Computed values

optB88-vdW run on 2H-NbS₂, substitutional bismuth on the sulfur site (Bi_S), 1 in 16 (remark: doubtful: it includes the strain energy of another functional's geometry) finished: substitution energy E_sub = 2.39 eV